Calculated properties

When the hcp Ru Σ7 (21-30)[0001] symmetric tilt GB with Ni at the boundary (1.64 solute atoms per nm²) is calculated with r2SCAN (remark: this method missed its lab check), the segregation energy at the most stable site, relative to the most stable site in bulk Ru (negative = bound) is -0.55 eV.